Zn2PBr in I-42d (-1.5% uniaxial strain along [001]) was studied in DFT-r2SCAN, where its lowest optical phonon at the zone centre (negative if imaginary) equals 42.07 cm⁻¹, its mean electronic relative permittivity equals 5.825, its long-wavelength refractive index (mean over directions) equals 2.413 and its birefringence (extraordinary less ordinary index) equals 0.024.